| crystal | symmetry | method | remark | E_form [eV atom⁻¹] |
|---|---|---|---|---|
| K2Cu2SiC3 | I4mm | MS2 | doubtful: it includes the strain energy of another functional's geometry | 0.6 |
| RhScSi₃ | Cmmm, no. 65 | r²SCAN+rVV10 | doubtful: it includes the strain energy of another functional's geometry | -0.7 |
| AlMo₂Ti | F4̄3m, no. 216 | r2SCAN meta-GGA | - | -0.2 |
| Y₄N₂S₂Se | C2/m, no. 12 | GGA-PBEsol | - | -2.0 |
| Sb₂Te₅ | C2/m, no. 12 | DFT-LDA | doubtful: it includes the strain energy of another functional's geometry | 0.1 |
| In4Al4As5PSb2 | P1 | SevenNet-l3i5+D3(BJ) (machine-learned potential) | - | -0.2 |
| In₂Sc₃Mg | P4/mmm, no. 123 | GGA-PBEsol | - | -0.4 |
| CdPb₄S₅ | I4, no. 79 | TM | doubtful: it includes the strain energy of another functional's geometry | -0.6 |
| Cu₂B₂S₂TeSe | C2, no. 5 | GGA-PBEsol | - | -0.2 |
| Hf₃N | P6₃22, no. 182 | HSE06 hybrid DFT | doubtful: it includes the strain energy of another functional's geometry | -1.1 |
| SnNiCuAg | Ama2, no. 40 | HSE06 hybrid DFT | doubtful: it includes the strain energy of another functional's geometry | 0.0 |
| BaSeS | Cc, no. 9 | PET-OMAD-S+D3(BJ) (machine-learned potential) | - | -1.5 |
| Ba4Bi2S | I4/mmm | GGA-PBEsol | - | -1.2 |
| ZrSbSe | Immm, no. 71 | GGA-PBEsol | - | -1.0 |
| Sn₃PbSe₄ | Cmmm, no. 65 | SG4 | - | -0.5 |
| SnInCu | P4/nmm, no. 129 | r²SCAN+D3(BJ) | doubtful: it includes the strain energy of another functional's geometry | 0.0 |
| Ga₄Ni₃CoPt₄ | P1̄, no. 2 | GGA-PBEsol | - | -0.5 |
| ZnMgCo₄Sc₂ | Amm2, no. 38 | vdW-DF-cx | doubtful: it includes the strain energy of another functional's geometry | -0.2 |
| SnPtSe | Pca2₁, no. 29 | PET-OMat-S (machine-learned potential) | - | -0.6 |
| CdNa₂SiSe₄ | I4̄, no. 82 | GGA-PBEsol | - | -0.7 |
| Ti₃HfS₈ | R3̄m, no. 166 | MACE-MPA-0 (machine-learned potential) | - | -1.3 |
| InTl₃Sc₄Se₈ | R3̄m, no. 166 | DFT-LDA | doubtful: it includes the strain energy of another functional's geometry | -1.3 |
| RbClF | I4/mmm, no. 139 | SevenNet-l3i5 (machine-learned potential) | - | -1.8 |
| Fe5CoPd2Pt2 | Pmm2 | HSE06 hybrid DFT | doubtful: it includes the strain energy of another functional's geometry | -0.4 |